Computed values

Q: What does hybrid DFT (HSE06) give for Ba3InN3 [P6_3/m]?
A: The calculated least direct gap is 1.17 eV and the calculated band gap with spin-orbit coupling is 1.05 eV.

Q: What does hybrid DFT (HSE06) give for CuHg2GaTe4 [Pmn2_1]?
A: The calculated least direct gap is 0.64 eV.

Q: What does hybrid DFT (HSE06) give for Pd5P8S2 [P2_1/c]?
A: The calculated least direct gap is 1.35 eV.

Q: What does hybrid DFT (HSE06) give for ZrOsTe [F-43m]?
A: The calculated least direct gap is 1.06 eV.